DFT results

[r2SCAN] Be2SeS in P-4m2, no. 115: rms vibrational amplitude of beryllium in the c direction at 298 K = 0.088 Å, u_rms,⊥c(Be, 298 K) = 0.087 Å, rms vibrational amplitude of selenium in the c direction at 298 K = 0.072 Å, u_rms,⊥c(Se, 298 K) = 0.071 Å, rms vibrational amplitude of sulfur in the c direction at 298 K = 0.073 Å, u_rms,⊥c(S, 298 K) = 0.073 Å
[r2SCAN] BaY2ZnO5 in Pnma, at 600 K: size of cubic forces relative to harmonic forces in per cent for classical thermal motion = 21, percentage share of four-phonon interactions in the scattering of heat-conducting phonons = 15, off-diagonal contribution to lattice thermal conductivity in percent = 40